revPBE gives BaAl₂HfO₆ (space group I4̄2m) a hole mass (harmonic mean over directions) of 1.001 m_e.